First-principles data

OH* on Al/Sc-terminated Al3Sc(111) was studied in rev-vdW-DF2 (remark: this method missed its lab check), where its ΔEf [H2O(g)/H2(g) reference] equals -1.51 eV.

A Pt substitutional on Zn in rhombohedral indium gallium zinc oxide (ZnInGaO4) (space group R3m) was studied in r2SCAN (remark: the spin is unsure), where its μ_Pt in the PAW sphere at defect charge state q = +1 equals 0.55 μ_B.

Within rev-vdW-DF2, CH3C(CH3)OH_ads on nickel (111) (remark: this method missed its lab check) is found to have an E_form (ref. CH4(g), H2O(g), H2(g)) of 2.08 eV.

Within transition-state theory on rev-vdW-DF2//r²SCAN+rVV10, the reaction Si-H* + Mo(NMe2)4 → Si-Mo(NMe2)3* + HNMe2 (Mo(NMe2)4 = tetrakis(dimethylamido)molybdenum) on Si(100)-(2×1) with two H per dimer, one on each dimer atom (1.18 nm² cell, gas at 10 Pa) (remark: this method missed its lab check on sticking probabilities; a higher saddle may lie on the way; an electron probably moves on adsorption) is found to have a log10 of the net rate per site in s⁻¹ at 150 °C, ignoring competing reactions of -1.9, a log10 of the net rate per site in s⁻¹ at 250 °C, ignoring competing reactions of -1.8, a log10 of the net rate per site in s⁻¹ at 350 °C, ignoring competing reactions of -1.6 and a log10 of the net rate per site in s⁻¹ at 450 °C, ignoring competing reactions of -1.5.

The reaction HCl(g) → HCl(surface, split or whole) on initially bare rutile SnO2(110), after adsorbing 3.1 HCl per nm² (1.29 nm² cell) was studied in rev-vdW-DF2//r²SCAN+rVV10 (remark: not checked against measurements; sensitive to the slab's thickness), where its ΔEr averaged over coverage from 0 to this value equals -2.00 eV and its avg. reaction energy, initial coverage 2.3 nm⁻², final coverage as stated equals -1.70 eV.

the reaction C2* → 2 C* on N-terminated ε-TaN(10-11) was studied in r²SCAN+rVV10//rev-vdW-DF2 (remark: not checked against measurements), where its reaction energy with each species adsorbed separately equals 1.16 eV.

the gas-phase dissociative ionization e⁻ + SnHEt → SnH⁺ + C2H5 + 2 e⁻ was studied in ωB97M-V//ωB97X-D3(BJ) (remark: not checked against measurements), where its thermochemical threshold at 0 K equals 9.37 eV.

Within rev-vdW-DF2, CHCNH2* on Ni/Si-terminated NiSi(111) (remark: this method missed its lab check on binding energies) is found to have a harmonic Gibbs free energy of adsorption at 10 Pa and 200 °C of -1.77 eV, a harmonic Gibbs free energy of adsorption at 10 Pa and 300 °C of -1.49 eV and a harmonic Gibbs free energy of adsorption at 10 Pa and 400 °C of -1.20 eV.

Within ωB97M-V/SMD//B3LYP-D4 with no outer waters, aqueous-phase [Fe(CH2N4)(OH)(H2O)4]2+ (octahedral, sextet, ligand bound by 1 ring N, protonated at ring N; ligand, in any protonation state: tetrazolate) is found to have an intrinsic atomic orbital partial charge on iron of 1.90 e, an intrinsic atomic orbital charge on the tetrazolate ligand of 0.18 e, a net charge of the coordinated OH group in the intrinsic atomic orbital basis of -0.54 e, a ⟨q_IAO⟩ of the H₂O ligands of 0.12 e, a q_IAO(most positive H) of 0.449 e and a Fe atomic spin density of 4.30.

An O atom (bonded to 2 In and 1 Zn; 3.54 Å from the defect) at an O vacancy (charge 0; the missing O was bonded to 1 In, 2 Ga and 1 Zn; nearest metals Ga at 1.5 Å, In at 1.9 Å, Zn at 2.0 Å, Ga at 2.4 Å and In at 3.2 Å) in amorphous 2:1:3 indium-gallium-zinc oxide was studied in HSE06 on r²SCAN geometries (remark: such values missed their lab check; a learned potential made the glass), where its ¹⁷O QCC (C_Q) equals -4.50 MHz.

Within r²SCAN+rVV10, the reaction Hf-O + NH3 → Hf-NH2 + H-O of one molecule with one Hf-O bond in vitreous HfO2 (at one 2.2 Å bond picked as typical, with the attacked Hf bonded to 6 O, and the leaving O to 4 Hf at angles of 99°, 102° and 105° to the bond, with the molecule beside it, before it reacts) (remark: a learned potential made the glass; other bonds change too) is found to have a net charge on the attacked Hf by Bader partitioning of 2.64 e, a Bader charge on the leaving O atom of -1.34 e, a partial charge (Bader) on the molecule's N of -1.31 e and a QTAIM charge of the transferred H atom of 0.48 e.

Within LAK + Landauer transport, interstitial N at the Σ5 (310)[001] symmetric tilt grain boundary in CsCl-type NiAl (1.29 solute atoms per nm²) (remark: the same calculation in r2SCAN missed its lab check on pure metals' clean boundaries) is found to have a ΔRA relative to the clean boundary of 0.164 fΩ m², a specific resistance (resistance × area) of 0.758 fΩ m², a R̄ of 43.1 % and a G/A (Landauer) of 0.5679 ×10¹⁵ S/m².

CH2C* → CHC* + H* on Al/Co-terminated CoAl(110) was studied in harmonic transition-state theory on optB88-vdW//rev-vdW-DF2 (remark: the same calculation in rev-vdW-DF2 missed its lab check on barriers), where its log10(kf/s⁻¹) at 200 °C equals 4.7, its log10(kf/s⁻¹) at 300 °C equals 6.3, its log10(kf/s⁻¹) at 400 °C equals 7.4 and its log10 kb (s⁻¹ per site, unit coverages) at 300 °C equals 5.2.

Within r²SCAN+rVV10, (Zn, Hf) co-doped layered hexagonal GaN with 16.7% Zn and 16.7% Hf on the cation sites, layers held flat (stress-free, one quasi-random Ga32Zn8Hf8N48 cell) is found to have a CN_eff(N) of 3.8 and a mean bond distance of N to its bonded neighbours of 1.995 Å.

the solution-phase reaction H2O2 + Si(OH)(GeH3)(SiH3)2 → H2O + Si(OH)(SiH3)2(OGeH3) (solvent: water) (undissociated molecules at 1 mol/L in pure water, no explicit solvent) was studied in PBE0-D3(BJ)/SMD//B3LYP-D4 (remark: checked against only a few measurements), where its Gibbs free energy change for the reaction at 25 °C equals -422.0 kJ mol⁻¹.

the gas-phase reaction YF2 → YF + F was studied in a collision-limit estimate on PBE0-D3(BJ) (remark: not checked against measurements), where its upper-limit estimate of log10(k∞ / s⁻¹) at T = 200 °C equals -52.9, its upper-limit estimate of log10(k∞ / s⁻¹) at T = 300 °C equals -41.0 and its upper-limit estimate of log10(k∞ / s⁻¹) at T = 400 °C equals -32.6.